Simulation summary

## calcium rhodium nickel silicide CaRhNiSi2 in #119
PBEsol results
bulk modulus K: 124 GPa

## MgTl2SiTe4 in #121
PET-OMAD-S (machine-learned potential) results
bulk modulus K: 23 GPa